Simulation summary

Crystal  Space group  System  Functional  Remark  Result
RuAl  Pm-3m  step along [1-11] on the (110) surface, unreconstructed, one layer high, from the vicinal (4 3 -1) surface with terraces 8.5 Å wide  RPBE on rescaled PBEsol geometries  the same calculation in r2SCAN+rVV10 missed its lab check  step energy per repeat unit along the edge 728 meV; E_step per unit length 139.2 meV/Å
aluminum (Al)  Fm-3m  close-packed B-type step (triangular microfacet) on the (111) surface, obtained from the unreconstructed stepped (331) surface with single-layer steps and 5.7 Å terraces  r2SCAN+rVV10 on rescaled PBEsol geometries  this method missed its lab check  step energy per repeat unit along the edge 256 meV; E_step per unit length 91.1 meV/Å
Ru  P63/mmc  step along [0001] on the (10-10) surface, unreconstructed, terrace ending in a close pair of planes, one layer high, from the vicinal (2-1-10) surface with terraces 4.0 Å wide, second lowest-energy edge termination in PBEsol, whose least coordinated atom is Ru with 5 neighbours  DFT (PBEsol)  the same calculation in r2SCAN+rVV10 missed its lab check  step energy per repeat unit along the edge 1281 meV; E_step per unit length 302.4 meV/Å
titanium nitride (TiN)  Fm-3m  type-B close-packed step edge with a triangular microfacet on the N-terminated (111) face, vicinal (553), terrace width = 11.2 Å, step height = 1 layer, unreconstructed, minimum-energy edge termination (PBEsol, midpoint μ), CN_min = 3 (N), N deficit vs bulk + terraces = 0.67 atoms/period  r2SCAN+rVV10 on rescaled PBEsol geometries  this method missed its lab check; a single point with large forces left, so relaxing it would change the energy; the unreconstructed terrace may be unstable against steps  step formation energy per period at chemical potentials midway between the elemental limits -285 meV; E_step per unit length (μ midway between the pure-element limits) -95.2 meV/Å; formation energy per step period at the chemical potential of elemental titanium -1649 meV; formation energy per step period at the chemical potential of elemental nitrogen 1079 meV
nickel disilicide (NiSi2)  -  close-packed B-type step (triangular microfacet) on the (111) surface, fluorite structure, unreconstructed, terrace ending in a whole Si-Ni-Si layer, one layer high, from the vicinal (221) surface with terraces 11.0 Å wide, third lowest-energy edge termination in PBEsol at midway chemical potentials, whose least coordinated atom is Si with 4 neighbours, with 1 more Si atom per period than the crystal and its terraces would have  r2SCAN+rVV10 on rescaled PBEsol geometries  this method missed its lab check  step formation energy per period at chemical potentials midway between the elemental limits 1008 meV; E_step per unit length (μ midway between the pure-element limits) 265.3 meV/Å; formation energy per step period at the chemical potential of elemental nickel 1280 meV; formation energy per step period at the chemical potential of elemental silicon 737 meV
MoSi2  -  step along [1-11] on the (110) surface, C11b structure, unreconstructed, one layer high, from the vicinal (2 1 -1) surface with terraces 5.9 Å wide, second lowest-energy edge termination in PBEsol at midway chemical potentials, whose least coordinated atom is Si with 5 neighbours, with 1 more Si atom per period than the crystal and its terraces would have  LDA on rescaled PBEsol geometries  the same calculation in r2SCAN+rVV10 missed its lab check  step formation energy per period at chemical potentials midway between the elemental limits 830 meV; E_step per unit length (μ midway between the pure-element limits) 184.6 meV/Å; formation energy per step period at the chemical potential of elemental molybdenum 1266 meV; formation energy per step period at the chemical potential of elemental silicon 394 meV
cobalt disilicide (CoSi2)  -  close-packed ledge of type A, with a fourfold microfacet, on (111)-oriented surfaces, fluorite phase, stoichiometric monolayer step from vicinal (113), unreconstructed 5.4 Å terraces topped by an intact Si-Co-Si triple layer, edge termination ranked second in stability by PBEsol at the middle of the chemical potential range, its most undercoordinated atom Si with 5 neighbors  r2SCAN+rVV10 on rescaled PBEsol geometries  this method missed its lab check  step energy per repeat unit along the edge 1235 meV; E_step per unit length 329.0 meV/Å
copper (Cu)  Fm-3m  step running along the [010] direction on the (100) facet, obtained from the unreconstructed stepped (701) surface with single-layer steps and 12.5 Å terraces  LDA on rescaled PBEsol geometries  the same calculation in r2SCAN+rVV10 missed its lab check  step energy per repeat unit along the edge 329 meV; E_step per unit length 93.4 meV/Å